* amorphous SiO2 slab bearing 4.1 OH per square nanometer of surface, band of the antisymmetric Si-O stretch of O bonded to two Si (one mode per cell) at the reacting site after the step O-H* + SiMe3(NEt2) → O-SiMe2(NEt2)* + CH4, 1.5 nm² cell: DFT (PBEsol) (remark: such values missed their lab check in r2SCAN+rVV10; one small patch, and a learned potential made the glass; the product may have lower forms) harmonic wavenumber 1107 cm-1
* ferroelectric orthorhombic HfO2, H_i-F_O complex, charge -2, at a 3-fold site of O, C1 symmetry, local vibrational mode: the highest of 3: PBEsol at r2SCAN's lattice harmonic wavenumber (96-site cell, one k-point) 1698 cm-1
* β-Si3N4(0001) covered with NH2 (6.0 nm⁻²) and NH (6.0 nm⁻²), band of the N-C stretch of CH2 bonded to C and N (mixed with the C-C stretch of CH3 bonded to C; rock of CH3 bonded to C; the lower in wavenumber of 2 such; one mode per cell) at the reacting site after the step N-H* + Hf(NEtMe)4 → N-Hf(NEtMe)3* + HNEtMe, 1.5 nm² cell: rev-vdW-DF2 (remark: such values missed their lab check in r2SCAN+rVV10; the product may have lower forms) harmonic wavenumber 864 cm-1
* H-covered Si(001)-2×1, band of the Ge-B stretch of BH2 bonded to two Ge (the lower in wavenumber of 2 such; one mode per cell) at the reacting site after the step BH3(g) + H* → BH2* + H2(g) (at a surface Ge atom next to Ge), 2.4 nm² cell: r2SCAN+rVV10 (remark: the product may have lower forms) harmonic wavenumber 351 cm-1, harmonic wavenumber with D in place of H 327 cm-1
* diamond-cubic Ge, F_i-Al_Ge complex, at the measured lattice, charge 0, C1 but nearly Cs symmetry, local vibrational mode: the 2nd highest of 4, an asymmetric Ge-Al-Ge stretch: HSE06 hybrid DFT (remark: the cell may be too small) harmonic wavenumber (64-site cell, one k-point) 412 cm-1